DFT results

Formula & Method & Remark & Result \\
\hline
fcc Cu(111)/rhombohedral Al$_{2}$O$_{3}$(0001), coincidence cell 2 & r2SCAN+rVV10 & this method failed a lab check: work of separation & interfacial work of separation 1.15 J/m² \\
I-42d CuGaS2(101) on Pna21 CdP2(110) & r2SCAN+rVV10 & - & interfacial work of separation 1.17 J/m²; shortest distance across the interface 2.26 Å; interface dipole 0.628 eV \\
α-W(110)/cubic SrPd$_{2}$(110) & r2SCAN+rVV10 & - & interfacial work of separation 3.49 J/m²; shortest distance across the interface 2.49 Å; interfacial contact potential 1.09 eV \\
B$_{27}$-TiB(001)/cubic AlSb(100) & r2SCAN+rVV10 & this method failed a lab check: work of separation & interfacial work of separation 2.73 J/m² \\
Fm-3m BaF2(110) on I-42d CuGaS2(110) & r2SCAN+rVV10 & - & interfacial work of separation 0.474 J/m²; shortest distance across the interface 1.82 Å; interface dipole -1.85 eV \\
tetragonal Mo$_{2}$B(211)/cubic Ge(100), coincidence cell 2 & r2SCAN+rVV10 & this method failed a lab check: work of separation & interfacial work of separation 2.64 J/m² \\
fcc Rh(111)/tetragonal CuBSe$_{2}$(103) & r2SCAN+rVV10 & this method failed a lab check: work of separation & interfacial work of separation 2.07 J/m² \\
rhombohedral Bi$_{3}$Se$_{4}$(0001)/tetragonal PbF$_{4}$(001) & r2SCAN+rVV10 & this method failed a lab check: work of separation & interfacial work of separation 1.36 J/m² \\
hexagonal La(0001)/cubic LaMg$_{2}$(111) & r2SCAN+rVV10 & - & interfacial work of separation 1.96 J/m²; shortest distance across the interface 3.48 Å; interfacial contact potential -0.494 eV \\
Fm-3m BaF2(111) on R-3 SbI3(0001) & r2SCAN+rVV10 & - & interfacial work of separation 0.266 J/m²; shortest distance across the interface 3.52 Å; interface dipole -0.0739 eV \\
orthorhombic InOF(101)/orthorhombic SrH$_{2}$(011) & r2SCAN+rVV10 & - & interfacial work of separation 1.70 J/m²; shortest distance across the interface 1.80 Å; interface dipole 1.34 eV \\
orthorhombic SrCO$_{3}$(001)/tetragonal CuGaS$_{2}$(101) & r2SCAN+rVV10 & - & interfacial work of separation 0.522 J/m²; shortest distance across the interface 1.92 Å; interface dipole -1.79 eV \\
cubic GaP(100)/monoclinic ZnAs$_{2}$(100) & r2SCAN+rVV10 & - & interfacial work of separation 1.25 J/m²; shortest distance across the interface 2.30 Å; interface dipole 1.24 eV \\
I-42d AgInS2(110) on Cmce Bi2TeO6(110) & r2SCAN+rVV10 & - & interfacial work of separation 0.991 J/m²; shortest distance across the interface 2.12 Å; interface dipole 0.682 eV \\
monoclinic TaON(100)/ferroelectric orthorhombic HfO$_{2}$(100) & r2SCAN+rVV10 & - & interfacial work of separation 2.84 J/m²; shortest distance across the interface 1.94 Å; interface dipole 0.258 eV \\
cubic BaF$_{2}$(110)/hexagonal Ba$_{4}$Ta$_{2}$O$_{9}$(0001) & r2SCAN+rVV10 & - & interfacial work of separation 0.780 J/m²; shortest distance across the interface 2.53 Å; interface dipole 0.925 eV \\